Calculated properties

PBEsol run on Ir/Rh(100), single adatom at a close-packed step (remark: the same calculation in r2SCAN+rVV10 missed its lab check on metal adatoms) finished: atomic adsorption energy at the ascending step edge, relative to the free atom (negative if bound) = -7.499 eV
PBEsol run on single Ru adatom at a B step of stepped Ru(0001) (triangular microfacet, every third step-edge site being Mg) (remark: the same calculation in r2SCAN+rVV10 missed its lab check on metal adatoms; the adatom is metastable, as it's lower once it enters or rearranges the surface; functionals disagree on its spin; the added element's arrangement is assumed) finished: atomic adsorption energy at the ascending step edge, relative to the free atom (negative if bound) = -6.867 eV